Computed values

| Formula | Symmetry | Case | Functional | Remark | Result |
|---|---|---|---|---|---|
| O$_{3}$ on the (101) surface of α-cristobalite SiO$_{2}$ carrying 4.9 Cl atoms per nm² | - | coverage 0.61 × 10¹⁴ cm⁻², molecular state | ωB97M-V//r2SCAN+rVV10 | not checked against measurements; at best metastable, as a reacted form is lower in r2SCAN+rVV10 | adsorbate binding energy E$_{b}$ (more negative = stronger binding) -0.25 eV |
| reaction Hf(NH2)CpCl* → Hf(HCl)Cp(NH)* on Hf/N-terminated HfN(100) | - | - | harmonic transition-state theory on RPBE//rev-vdW-DF2 | the path's real top is probably higher; probably too high; only an estimate, as no saddle converged | lg(k$_{fwd}$/s⁻¹) at 200 °C -18.9; lg(k$_{fwd}$/s⁻¹) at 300 °C -13.2; lg(k$_{fwd}$/s⁻¹) at 400 °C -9.1 |
| amorphous 1:1:4 indium-gallium-zinc oxide | - | O atom (bonded to 2 In and 2 Zn; 3.12 Å from the defect) at an O vacancy holding one H (charge +1; as H on metal; the missing O was bonded to 1 In, 1 Ga and 2 Zn; nearest metals Ga at 1.8 Å, Zn at 2.0 Å, In at 2.5 Å, Zn at 2.6 Å and Ga at 3.2 Å) | LAK on r2SCAN geometries | such values missed their lab check; a learned potential made the glass; the sign means little, as η is near 1 | ¹⁷O C_Q -2.40 MHz |
| HfZrO4 | Pc | Ta on Hf's site next to a vacancy of O, polar orthorhombic phase, Hf and Zr in alternate (001) planes, charge -2, spin 1/2, on the O site with 1 Hf and 2 Zr at a mean 2.11 Å, about C1 symmetry, nucleus: O with 1 Hf at 2.05 Å, 1 Ta at 2.12 Å and 1 Zr at 2.15 Å, 2.12 Å from the atom with the most spin | PBEsol on HSE06 geometries | - | isotropic hyperfine interaction with the oxygen-17 nucleus -3.82 MHz; ¹⁷O anisotropic HFCC A$_{aniso}$ (A∥ = A$_{iso}$ + 2A_aniso) -4.19 MHz; local spin population from Voronoi analysis 0.042 electrons |